## ordered SnTe$_{0.2}$S$_{0.8}$ (Cmc2$_1$)
HSEsol results
calculated minimum direct energy gap: 1.12 eV
crystallographic density D$_x$: 5.54 g/cc
decomposition energy (negative if stable): 27 meV per atom

## Hf4InGaC2 (P-6m2), spin-orbit: if heavy
Ziman's formula (on r2SCAN's electron-phonon coupling, with PBEsol's spin-orbit correction) results
relative increase in electron-phonon resistivity with temperature at 300 K in r²SCAN (spin-orbit correction included, if any): 0.377 % per K

## β-Mg3As2 (P-3m1), start: r²SCAN, carriers: holes
G₀W₀@r2SCAN results
G₀W₀ quasiparticle hole mass in the direction of smallest mass: 0.13 m_0
G0W0 hole effective mass along the heaviest direction: 1.32 m_0
G0W0 hole density-of-states effective mass: 0.56 m_0
assured G0W0 hole DOS effective mass: 0.56 m_0
N$_v$*K* (holes, G_0W_0): 2.3
assured G₀W₀ valence-band complexity factor: 2.3

## 3C-SiC (F$\bar{4}$3m)
r2SCANh results
calculated band-gap energy: 2.28 eV
measured: band gap 2.36 eV (3C, approximate)